Crystal & Space group & System & Theory & Result \\
\hline
Zn4Cu2Ga & I4/mmm & on the lattice of Au4Cu2Ga & DFT (PBEsol) & density of states within about 0.2 eV of the Fermi energy 0.294 states/eV per atom \\
Nb2PdSi2 & Immm & +0.75% uniaxial strain along [100] & HSE12s & density of states within about 0.2 eV of the Fermi energy 0.224 states/eV per atom; E$_{strain}$ 0.649 meV/atom; uniaxial stress (+ tensile, − compressive) 1.884 GPa \\
3R-NbSe$_{2}$ & R3m & -1% strain applied along the [11$\bar{2}$0] axis & optB88-vdW & density of states within about 0.2 eV of the Fermi energy 0.974 states/eV per atom; Fermi-surface average of v$_{F}$ 2.212 10⁵ m/s; E$_{strain}$ 0.832 meV/atom; uniaxial stress (+ tensile, − compressive) -1.241 GPa \\
Sr$_{2}$PdZn & R3m & - & DFT-LDA & density of states within about 0.2 eV of the Fermi energy 0.526 states/eV per atom \\